According to LDA, Ca2MgRh2 [P4/mbm, no. 127] has a density of states within about 0.2 eV of the Fermi level of 0.359 states/eV per atom.
According to r2SCAN+D3(BJ)-ATM, the (100) Sr2ScO3F surface [P4/nmm, no. 129] (8.0 Å thick) has an ionization potential of 4.8 eV.
At the r²SCAN level, an As-for-Sn substitution (As(Sn)) (site 3 of 3) in AuCu7Sn8 [P2/m, no. 10] (1 in every 16 substituted) shows a lattice constant a of 5.085 Å, a lattice constant b of 8.297 Å, a lattice constant c of 7.202 Å, a mean distance from the doped site to its 6 nearest neighbours of 2.617 Å and a change in volume per atom of -0.838 %.
According to HSE06, the (010) LiLa2O3H surface [Immm, no. 71] (5.6 Å thick) has a surface energy of 1.1 J/m2.
According to r2SCAN+SOC, a Ta-for-Ti substitution (Ta(Ti)) in Ti2W [P-3m1, no. 164] (1 in every 36 substituted) has a substitution energy of -0.1 eV.
According to GAM, the (010) Co2Pt2Cu surface [Imm2, no. 44] (7.2 Å thick) has a magnetic moment of 0.9 μB/atom.
At the HSE06 level, Y9Cu2Pd22Au3 [P1, no. 1] (middle dopant pair) (remark: doubtful: it includes the strain energy of another functional's geometry) shows an interaction energy of the pair (negative for attraction) of -0.001 eV.
According to HISS, the (10-11) Rh3Al4 surface [R-3m, no. 166] (10.7 Å thick) (remark: doubtful: it includes the strain energy of another functional's geometry) has a surface energy of 2.0 J/m2.
At the r²SCAN level, the (001) HfTi4C2N3 surface [C2/m, no. 12] (19.3 Å thick) shows a work function of 3.7 eV.
According to HSEsol, the (11-20) surface of La4In3 [R-3] (14.6 Å film) has a density of states within about 0.2 eV of the Fermi level of 0.645 states/eV per atom.
According to PBEsol+DMFT, CrMn3Te8 [R-3m, no. 166] has a largest lasting moment of a d shell in the paramagnet of 3.260 μB and a largest instantaneous moment of a d shell of 3.492 μB.
At the PBEsol+DMFT level, the (110) TaNb2Al surface [P4/mmm, no. 123] (4.8 Å thick) shows a theoretical band gap of 0.0 eV.
According to LDA, the (101) HfO2 surface [P4_2/nmc, no. 137] (14.6 Å thick) has an ionization potential of 7.1 eV.
According to HSE06, neutral antisite Cd on the Sn sublattice (Cd(Sn)) in Cd3SnTe4 [I-42m, no. 121] (cell size N_atoms = 32) has a theoretical widest gap near the Fermi level of 0.963 eV and a theoretical gap between filled and empty levels of 0.963 eV.
At the HSE06 level, the (10-10) HfNiGa surface [P-62m, no. 189] (5.9 Å thick) shows a work function of 4.1 eV.
At the r²SCAN level, a neutral Rh-on-Ir antisite (next to 9 Ir and 3 Rh) in Ir4Rh [R-3m] (35-atom cell) shows a density of states within about 0.4 eV of the Fermi level of 0.993 states/eV per atom.
According to revPBE0, a neutral N vacancy (next to 3 Al and 1 Sc) in Sc2GaAl5N8 [Cm] (32-atom cell) has a theoretical widest gap near the Fermi level of 1.662 eV and a theoretical gap between filled and empty levels of 0.000 eV.
According to SevenNet-l3i5 (machine-learned potential), neutral antisite Mo on the Ti sublattice (Mo(Ti)) in TiMoCN [P6_3mc, no. 186] (32-site supercell, all Δμ = 0 relative to the elemental phases) has a formation energy of 1.0 eV.
According to LDA, the (100) ScRuCoP2 surface [I-4m2, no. 119] (7.6 Å thick) (remark: doubtful: it includes the strain energy of another functional's geometry) has a surface energy of 2.2 J/m2.
According to MS-PBEl, Cs2RbNbOF5 [I4mm, no. 107] (remark: doubtful: a missing or small moment may come from starting with too little spin, or none) has a density of states within about 0.4 eV of the Fermi level of 0.281 states/eV per atom.
At the PET-OMAD-S (machine-learned potential) level, neutral antisite Bi on the Sr sublattice (Bi(Sr)) in SrCuBiSe3 [P-1, no. 2] (36-site supercell, all Δμ = 0 relative to the elemental phases) shows a formation energy of 4.0 eV.
At the GGA-PBEsol level, neutral antisite Zn on the Cu sublattice (Zn(Cu)) (site 3 of 4) in Cu9ZnGa2 [P4/mmm, no. 123] (cell size N_atoms = 48) shows a density of states within about 0.4 eV of the Fermi level of 0.284 states/eV per atom.
According to r²SCAN, Ag3Zn4Al2 [C2/m, no. 12] has a density of states within about 0.4 eV of the Fermi level of 0.296 states/eV per atom.
At the r²SCAN level, V3C [Pnma, no. 62] shows a density of states within about 0.4 eV of the Fermi level of 0.754 states/eV per atom.